{"formula": "Sc in place of one Ru atom 4.2 Å below the Ru/Si-terminated CsCl-type RuSi(110) surface", "xc": "rev-vdW-DF2", "remark": "this method missed its lab check on pure metals", "substitutional energy of Sc at the Ru site (μ_Sc and μ_Ru from the pure solids) [eV]": 1.20}
{"formula": "Ir in place of one Si atom in the top plane of the Si-terminated C49-TiSi2(021) surface", "case": "axes a < c < b", "xc": "r²SCAN+rVV10 on rescaled rev-vdW-DF2 geometries", "remark": "the same calculation in rev-vdW-DF2 missed its lab check on pure metals; the real surface would probably be partly covered by its own adatoms", "substitutional energy of Ir at the Si site (μ_Ir and μ_Si from the pure solids) [eV]": 0.76, "impurity segregation energy, E(this site) − E(same site type 5.4 Å deep) [eV]": -0.13}
{"formula": "Pd in place of one Ni atom 5.2 Å below the ferromagnetic Ni(100) surface", "xc": "BEEF-vdW on rescaled rev-vdW-DF2 geometries", "remark": "the same calculation in rev-vdW-DF2 missed its lab check on pure metals", "substitution energy ΔE_sub (Pd source: solid Pd, Ni sink: bulk ferromagnetic Ni) [eV]": 0.27}
{"formula": "Zr in place of one N atom 2.1 Å below the TiN(100) surface", "case": "Zr relaxes off the site", "xc": "rev-vdW-DF2", "remark": "this method missed its lab check on pure metals; metastable, as a structure with a displaced host atom lies over 1 eV lower", "ΔE_sub for Zr replacing N, bulk Zr and gas-phase NH3 − 3/2 H2 references [eV]": 11.54, "impurity segregation energy, E(this site) − E(same site type 4.3 Å deep) [eV]": 0.44}
{"formula": "Be on Mo's site in amorphous Mo2C", "case": "mean over sites", "xc": "RPBE on r²SCAN geometries", "remark": "not checked against measurements; a learned potential made the glass", "ΔE_sub, reference: bulk Be, bulk Mo [eV]": 0.21}
{"formula": "IrAl(110) slab with one Pd atom substituted at the Ir site 0.3 Å below its Al/Ir-terminated surface", "xc": "BEEF-vdW on rescaled rev-vdW-DF2 geometries", "remark": "the same calculation in rev-vdW-DF2 missed its lab check on pure metals", "substitutional energy of Pd at the Ir site (μ_Pd and μ_Ir from the pure solids) [eV]": -0.25, "impurity segregation energy, E(this site) − E(same site type 4.4 Å deep) [eV]": -0.73}
{"formula": "Be on Ta's site in amorphous Ta40W35Si25", "case": "mean over sites", "xc": "RPBE on r²SCAN geometries", "remark": "not checked against measurements; a learned potential made the glass; only 2 sites gave a value", "ΔE_sub, reference: bulk Be, bulk Ta [eV]": 0.94}
{"formula": "H in place of one Zr atom 4.3 Å below the Si-terminated ZrSi2(021) surface", "case": "axes c < a < b, H sits at the side of the vacancy, whose formation is included", "xc": "r²SCAN+rVV10 on rescaled rev-vdW-DF2 geometries", "remark": "the same calculation in rev-vdW-DF2 missed its lab check on pure metals", "substitutional energy of H in place of Zr (H from ½ H2 gas, Zr to bulk Zr) [eV]": 4.88, "impurity segregation energy, E(this site) − E(same site type 4.6 Å deep) [eV]": 0.13}
{"formula": "H_Pd in Pd(111) (site depth 2.3 Å)", "case": "H displaced to one side of the vacant site, energy includes forming the vacancy", "xc": "RPBE on rescaled rev-vdW-DF2 geometries", "remark": "the same calculation in rev-vdW-DF2 missed its lab check on pure metals", "substitutional energy of H in place of Pd (H from ½ H2 gas, Pd to bulk Pd) [eV]": 0.74, "impurity segregation energy, E(this site) − E(same site type 4.5 Å deep) [eV]": -0.14}
{"formula": "Zn atom occupying an W site in amorphous Ru46W28N26", "case": "average over sites", "xc": "RPBE on r²SCAN geometries", "remark": "not checked against measurements; a learned potential made the glass; only 2 sites gave a value", "ΔE_sub, reference: bulk Zn, bulk W [eV]": 0.95}
{"formula": "substitutional Mo at the Si site 5.0 Å below the Si/Ti-terminated TiSi(210) surface", "case": "axes b < c < a", "xc": "BEEF-vdW on rescaled rev-vdW-DF2 geometries", "remark": "the same calculation in rev-vdW-DF2 missed its lab check on pure metals", "substitutional energy of Mo at the Si site (μ_Mo and μ_Si from the pure solids) [eV]": 2.82}
{"formula": "W atom occupying an Cu site in amorphous Cu50Zr50", "case": "average over sites", "xc": "PBEsol on r²SCAN geometries", "remark": "not checked against measurements; a learned potential made the glass", "ΔE_sub, reference: bulk W, bulk Cu [eV]": 1.19}
{"formula": "substitutional H atom in the top layer of Pt(111)", "case": "H displaced to one side of the vacant site, energy includes forming the vacancy", "xc": "RPBE on rescaled rev-vdW-DF2 geometries", "remark": "the same calculation in rev-vdW-DF2 missed its lab check on pure metals", "substitutional energy of H in place of Pt (H from ½ H2 gas, Pt to bulk Pt) [eV]": 0.46, "impurity segregation energy, E(this site) − E(same site type 4.6 Å deep) [eV]": -0.06}
{"formula": "I in place of one Ni atom 4.3 Å below the Al-terminated NiAl(100) surface", "xc": "RPBE on rescaled rev-vdW-DF2 geometries", "remark": "the same calculation in rev-vdW-DF2 missed its lab check on pure metals; the clean slab may be magnetic", "ΔE_sub for μ(I) = E(HI gas) − ½ E(H2 gas) and μ(Ni) = E(FM solid Ni) [eV]": 6.16}
{"formula": "Rh substituting for one Si atom at a depth of 4.5 Å in Mo/Si-terminated tetragonal MoSi2(110)", "xc": "r²SCAN+rVV10 on rescaled rev-vdW-DF2 geometries", "remark": "the same calculation in rev-vdW-DF2 missed its lab check on pure metals", "substitutional energy of Rh at the Si site (μ_Rh and μ_Si from the pure solids) [eV]": 2.78}
{"formula": "Zn atom occupying an Ta site in amorphous Ta75Si25", "case": "average over sites", "xc": "PBEsol on r²SCAN geometries", "remark": "not checked against measurements; a learned potential made the glass", "ΔE_sub, reference: bulk Zn, bulk Ta [eV]": 0.43}